Calculated properties

According to DFT-HSE06, CsDyZnTe₃ (No. 63) (remark: 4f levels left out) has a calculated Eg of 2.13 eV. As measured, CsDyZnTe3 (Cmcm) has a band gap of 2.12 eV (orthorhombic, approximate).
According to DFT-r2SCAN, Zr₁₆BeBC₈O₆ (No. 10) (spin-paired calculation) has a mean atomic volume of 12.9 Å^3/atom.